Computed values

When S substituting for Cl (site 1 of 3) in CsAlCl4 in Pnma (1 in 32) is calculated with DFT (PBEsol), the substitution energy is 2.94 eV.

When a substitutional germanium impurity at the silicon site (Ge_Si) in Ta5B2Si in Fmmm (1-in-4 replacement) is calculated with WC (remark: doubtful: it includes the strain energy of another functional's geometry), the substitution energy is 0.69 eV.

When a substitutional sulfur impurity at the selenium site (S_Se) (site 1 of 2) in Sc3SbSe2 in C2/c (1-in-12 replacement) is calculated with PET-OMat-S (machine-learned potential), the substitution energy is -0.47 eV.

We ran PET-OMat-S (machine-learned potential) on a substitutional nitrogen impurity at the carbon site (N_C) (next to 3 Ge and 1 Si) in Ge3SiC in Cm (1-in-6 replacement) and found that its substitution energy is -0.54 eV.